Calculated properties

Crystal; Symmetry; Case; Functional; Remark; Result; measured
In3AlNSb3; Pmm2; +1% biaxial strain in the (001) plane; AM05; -; N(E) within ~0.2 eV of E_F 0.192 states/eV per atom; -
AlC₆ (aluminum carbide); P6/mmm; -; optB88-vdW; -; N(E) within ~0.2 eV of E_F 0.252 states/eV per atom; -
RuRh3Co2; C2/m; -; DFT-PBEsol; -; "N(E) within ~0.2 eV of E_F 1.452 states/eV per atom; spin polarization ratio near the Fermi energy 1.88 %; maximum local spin moment 1.156 μB"; -
GaIn₂SeTe₂; P3m1; under biaxial strain of -3% in the (0001) plane; DFT-PBEsol; -; "N(E) within ~0.2 eV of E_F 0.403 states/eV per atom; mean in-plane stress σ_∥ (positive = tensile) -1.840 GPa"; -
intermetallic PdFe; Pm3̄m; -; DFT-r2SCAN; not the ground state; "N(E) within ~0.2 eV of E_F 1.079 states/eV per atom; average Fermi velocity 3.598 10⁵ m/s; spin polarization ratio near the Fermi energy -73.17 %; maximum local spin moment 3.235 μB"; PdFe (P4/mmm): ordered moment 2.9 μB (for Fe, neutron diffraction)
C₃Si₂Sn₃; P3m1; -; SCAN; -; N(E) within ~0.2 eV of E_F 0.199 states/eV per atom; -
intermetallic TaTiRu₂Co₂; Imm2; under biaxial strain of -4.5% in the (010) plane; rev-vdW-DF2; -; "N(E) within ~0.2 eV of E_F 1.257 states/eV per atom; strain energy E_s 75.14 meV per atom; mean in-plane stress σ_∥ (positive = tensile) -20.33 GPa"; -
PtCoB₂ (platinum cobalt boride); P2₁/m; in the FeCoB₂ lattice; SCAN; -; N(E) within ~0.2 eV of E_F 0.494 states/eV per atom; -
TaN (tantalum nitride); P6₃/mmc; -; PBE+rVV10L; -; N(E) within ~0.2 eV of E_F 0.257 states/eV per atom; -
intermetallic Pd₇Ga₃; C2/m; under biaxial strain of -1% in the (001) plane; r2SCAN+D3(BJ)-ATM; -; N(E) within ~0.2 eV of E_F 0.269 states/eV per atom; -
intermetallic Y₂AgGa; P4/mmm; P = 3 GPa; DFT-PBEsol; -; "N(E) within ~0.2 eV of E_F 0.650 states/eV per atom; average Fermi velocity 3.441 10⁵ m/s"; -
Ta₂TiC₃ (tantalum titanium carbide); P3̄m1; -; DFT-PBEsol; -; N(E) within ~0.2 eV of E_F 0.310 states/eV per atom; -